When a P substitutional on S (PS) in Cu$_{2}$S (copper(I) sulfide) (Cmcm) (1 out of 8) is calculated with LDA (remark: doubtful: it includes the strain energy of another functional's geometry), the energy of substitution is 0.8 eV. When CrMo$_{3}$C$_{2}$N$_{2}$ (P$\bar{6}$m2) is calculated with r2SCAN, the density of states within about 0.4 eV of the Fermi energy is 0.396 states/eV per atom. When a neutral Te vacancy (VTe) (site 1 of 4) in a sheet of Sb$_{4}$AsTe$_{4}$Br (20-atom host supercell) is calculated with HSE06@PBE (remark: doubtful), the E$_{vac}$ − E$_{VBM}$ is 5.5 eV. We ran PBE on Pb substituting for Li (site 1 of 2) in Li2TaNbO6 (R3) (1 in 8) and found that its unit-cell parameter a is 5.338 Å, its lattice parameter c is 13.92 Å, its average nearest-neighbor distance at the 6-coordinate dopant site is 2.528 Å and its change in average atomic volume is 5.537 %. We ran optB88-vdW on a neutral Si vacancy (VSi) in SiO$_{2}$ (silica) (Ima2) (48-atom host supercell) (remark: doubtful) and found that its cell spin magnetic moment is 0.000 μ_B and its maximum site-projected spin moment is 0.767 μ_B. When a Mo substitutional on W (MoW) in 3R-tungsten disulfide (R3m) (1 out of 16) is calculated with PBE (remark: doubtful: it includes the strain energy of another functional's geometry), the energy of substitution is -0.1 eV. We ran rev-vdW-DF2 on C (carbon) (C2/m) and found that its unit-cell parameter a is 4.271 Å, its unit-cell parameter b is 2.466 Å and its lattice parameter c is 6.931 Å. When PdNiGe2 (Pmn21) is calculated with PBEsol, the mean atomic volume is 15 Å³ per atom. When a Li substitutional on Mg (LiMg) in dolomite-type Mg$_{0.5}$Cd$_{0.5}$CO$_{3}$ (1 out of 4) is calculated with r2SCAN, the energy of substitution is 3.9 eV. When wurtzite zinc sulfide(11$\bar{2}$0) (t$_{film}$ = 3.8 Å) is calculated with HSE06, the E$_{vac}$ − E$_{CBM}$ is 2.7 eV. In the lab, ZnS (cubic, F-43m) shows an electron affinity of 3.9 eV (298 K). When a neutral Al vacancy (VAl) (site 3 of 3) in ordered Ga$_{0.5}$Al$_{0.5}$N (P3m1) (48-atom host supercell) is calculated with PBE (remark: doubtful: the moment doesn't fit the electron count, so bands are partly filled on this k-mesh), the calculated widest band gap in the vicinity of the Fermi level is 1.209 eV and the calculated E$_{gap}$ (HOMO-LUMO) is 0.000 eV. We ran SCAN on a (010) thin film of Cd$_{2}$SnO$_{4}$ (cadmium stannate) (thickness of about 10 Å, with substitution of the outermost Cd by Ge) and found that its calculated direct band gap is 2.504 eV. When ordered W$_{0.25}$Mo$_{0.75}$C (Imm2) is calculated with r²SCAN+SOC (remark: doubtful: it includes the strain energy of another functional's geometry), the formation enthalpy is -0.2 eV/atom. When CdHgTeSe (Pm) is calculated with MACE-MPA-0 (machine-learned potential), the mean atomic volume is 34 Å³ per atom. When a (001) thin film of VO$_{2}$ (vanadium dioxide) (thickness of about 7 Å, with substitution of the outermost V by Mn) is calculated with PBE, the density of states within about 0.2 eV of the Fermi energy is 0.204 states/eV per atom, the electron spin polarization in an energy window around E$_{F}$ is 97.85 % and the maximum site-projected spin moment is 3.146 μ_B. When a bromine atom occupying a sulfur lattice site (Br_S) (next to 3 V) in S₄VW (#187) (6.25% Br-doped) is calculated with vdW-DF-C09, the density of states within about 0.4 eV of the Fermi energy is 0.311 states/eV per atom, the cell spin magnetic moment is 0.001 μ_B and the maximum site-projected spin moment is 0.001 μ_B.